When interstitial C next to interstitial O in 4H-SiC (P63mc) (in its lowest form at each charge) is calculated with DFT (r2SCAN) (remark: not checked against measurements), the relaxation volume ΔV_rel of the 0 charge state is 18.2 Å3, the rate of change of formation energy with (001) in-plane biaxial tensile strain at charge 0 is -298 meV/%, the strain derivative of the defect formation energy for uniaxial stress along [100] (tensile strain positive), charge state 0, minimum over defect orientations is -171 meV/% and the highest slope of formation energy vs. tensile strain among defect orientations, uniaxial stress along [100], charge 0 is -22 meV/%.

When interstitial O next to interstitial O in alpha-Al2O3 (R-3c) (in its lowest form at each charge) is calculated with DFT (r2SCAN) (remark: not checked against measurements), the relaxation volume ΔV_rel of the +1 charge state, Fermi energy at the valence band edge is 20.2 Å3 and the relaxation volume of the defect with charge +1, electron chemical potential at the CBM is 28.2 Å3.

We ran hybrid DFT (HSE06) on an arsenic–vacancy defect pair (As_{N}–v_{Ga}) in wurtzite GaN (lowest-energy configuration for each charge state) (remark: not checked against measurements) and found that its relaxation volume ΔV_rel of the -3 charge state, Fermi energy at the valence band edge is 14.0 Å3, its relaxation volume of the defect with charge -3, electron chemical potential at the CBM is -4.3 Å3, its strain derivative of the defect formation energy, dE_f/dε, for biaxial tension in the (001) plane, q = -3, E_F at the VBM is -183 meV/%, its strain derivative of the defect formation energy for uniaxial stress along [100] (tensile strain positive), charge state -3, E_F at the VBM, minimum over defect orientations is -83 meV/% and its max ∂E_form/∂ε for [100] uniaxial stress, tension positive, maximum taken over orientations, charge state q = -3, ε_F = VBM is -52 meV/%.

When a boron–germanium defect pair (B_{Al}–Ge_{Al}) in wurtzite AlN (lowest-energy configuration for each charge state) is calculated with DD-r2SCAN (remark: not checked against measurements), the relaxation volume ΔV_rel of the -1 charge state, Fermi energy at the valence band edge is 3.4 Å3, the relaxation volume of the defect with charge -1, electron chemical potential at the CBM is -3.7 Å3, the strain derivative of the defect formation energy, dE_f/dε, for biaxial tension in the (001) plane, q = -1, E_F at the VBM is -141 meV/%, the strain derivative of the defect formation energy for uniaxial stress along [100] (tensile strain positive), charge state -1, E_F at the VBM, minimum over defect orientations is -116 meV/% and the max ∂E_form/∂ε for [100] uniaxial stress, tension positive, maximum taken over orientations, charge state q = -1, ε_F = VBM is 82 meV/%.

When In on Co's site in CoSi (P213) is calculated with DFT (r2SCAN), the relaxation volume V_rel calculated with a supercell of 216 lattice sites is 14.2 Å3, the minimum interatomic distance between the defect atom and Si is 2.53 angstrom, the off-centre displacement of the In defect atom from its site is 0.07 angstrom and the Bader charge of the In defect atom is 0.47 e.

When substitutional vanadium in fcc Ni is calculated with DFT (PBEsol) (remark: the same calculation in RPBE missed its lab check), the relaxation volume is 1.2 Å3, the formation energy sensitivity to equibiaxial tensile strain in the (111) plane, ∂E_form/∂ε is -25 meV/% and the strain coefficient of the formation energy for uniaxial stress along [100], tension positive is -5 meV/%.

When an arsenic antisite on the gallium site (As_{Ga}) in CuAu-type In₀.₅Ga₀.₅As (chemically ordered alloy, most stable configuration at every charge state) is calculated with hybrid DFT (HSE06) (remark: not checked against measurements), the relaxation volume ΔV_rel of the +1 charge state, Fermi energy at the valence band edge is 9.4 Å3, the relaxation volume of the defect with charge +1, electron chemical potential at the CBM is 26.1 Å3, the strain derivative of the defect formation energy, dE_f/dε, for biaxial tension in the (001) plane, q = +1, E_F at the VBM is -79 meV/% and the strain derivative of the defect formation energy, dE_f/dε, for uniaxial tensile stress along [100] (tetragonal cell axes), q = +1, E_F at the VBM is -39 meV/%.

When a carbon–fluorine defect pair (C_{O}–F_{O}) in bixbyite In₂O₃ (lowest-energy configuration for each charge state) is calculated with hybrid DFT (HSE06) (remark: not checked against measurements), the relaxation volume ΔV_rel of the -1 charge state, Fermi energy at the valence band edge is 10.9 Å3, the relaxation volume of the defect with charge -1, electron chemical potential at the CBM is 5.0 Å3, the lowest (most negative or least positive) strain derivative of the formation energy among defect orientations, (001) biaxial tension, charge state -1, Fermi level at the valence band maximum is -130 meV/%, the largest (most positive) strain derivative of the formation energy among defect orientations, (001) biaxial tension, charge state -1, Fermi level at the valence band maximum is -107 meV/%, the strain derivative of the defect formation energy for uniaxial stress along [110] (tensile strain positive), charge state -1, E_F at the VBM, minimum over defect orientations is -54 meV/% and the max ∂E_form/∂ε for [110] uniaxial stress, tension positive, maximum taken over orientations, charge state q = -1, ε_F = VBM is -22 meV/%.